First-principles data

Calculations on potassium metagermanate (space group Cmc21) with r2SCAN yield an electron density of states mass of 0.47 m_e, an effective density of conduction states at 300 K of 8.2e+18 per cm³, a distance to the next conduction band of 2.80 eV, a hole mass of 20 m_e, a hole density of states mass of 14 m_e and an effective density of valence states at 300 K of 1.3e+21 per cm³.
With r2SCAN, we obtain for AgBiMo2O8 (space group I-4m2) an electron mass (in the ab plane) of 2.4 m_e and an electron mass (along c) of 0.71 m_e.
Calculations on SrEuNiO2Br2 (space group I4mm) with r2SCAN+U yield a volume of 19.6 Å³ per atom.
Calculations on Li2Ga2Se3S (space group C2) with r2SCAN+SOC yield a r2SCAN gap with the coupling of 2.83 eV.
With r2SCAN+U, we obtain for K14Fe4O13 (space group P21/c) a net moment of 0.00 μB per atom.
With r2SCAN+rVV10, we obtain for Cs3Bi3PaSe8 (space group R-3m) an energy above hull of 21 meV/atom, a cohesive energy of 3.64 eV/atom, a density of 5.91 g/cm³ and a formation energy with spin-orbit coupling of -1.013 eV/atom.
Calculations on Na2TcI6 (space group R-3) with HSE06 yield a computed band gap of 1.86 eV.
With r2SCAN+rVV10, we obtain for K6H2I3Br (space group C2/m) a mean Bader basin volume (K) of 23.8 Å³, a mean Bader basin volume (H) of 28.1 Å³, a mean Bader basin volume (I) of 58.3 Å³ and a mean Bader basin volume (Br) of 47.0 Å³.